Task: estimate the MS-PBEl result for IrMo2Nb (space group Ama2).
Answer: calculated band gap 0.0 eV

Q: What does HISS give for Pb6SSe5 (space group C2/m) (-1% biaxial strain in the (100) plane)?
A: The calculated band gap is 0.7 eV.

Q: What does HSE06 give for In4PAs2Sb (space group R3m)?
A: The calculated band gap is 0.0 eV.

Q: What does r²SCAN50 give for CaPb2Cl6 (space group C2/m)?
A: The calculated band gap is 7.4 eV.

Task: estimate the LDA result for W2GaCuO8 (space group C2/c).
Answer: calculated band gap 0.9 eV

Task: estimate the DD-RSH-CAM+SOC result for BiAgLi2I6 (space group R3).
Answer: calculated band gap 2.8 eV

Q: What does HSE06 give for VMoN (space group P3m1) (on the lattice of TiVN)?
A: The calculated band gap is 0.0 eV.

Task: estimate the HSE06 result for TaTiC (space group R3m).
Answer: calculated band gap 0.0 eV

Q: What does r²SCAN+SOC give for Zn4Au2Pt3Rh3 (space group I4/mmm) (-0.8% uniaxial strain along [001])?
A: The calculated band gap is 0.0 eV.

Task: estimate the PBEsol result for AlGaBP3 (space group P3m1) (-0.75% biaxial strain in the (0001) plane).
Answer: calculated band gap 0.7 eV

Q: What does HSE06 give for In3Al2PSb4 (space group R3m) (+1% biaxial strain in the (0001) plane)?
A: The calculated band gap is 0.3 eV.

Q: What does HSE06 give for Sn2LaBaO6 (space group Fm-3m)?
A: The calculated band gap is 0.0 eV.

Task: estimate the HSE06 result for Zn3SSe2 (space group Immm).
Answer: calculated band gap 0.0 eV

Task: estimate the HISS result for ZnLu2BaSe5 (space group I4/mcm).
Answer: calculated band gap 1.8 eV

Task: estimate the HSE06 result for Ga3AlSbAs3 (space group Pm).
Answer: calculated band gap 0.9 eV

Q: What does LMBJ give for GaNaS2 (space group P-3m1) (on the lattice of NaAlS2)?
A: The calculated band gap is 2.9 eV.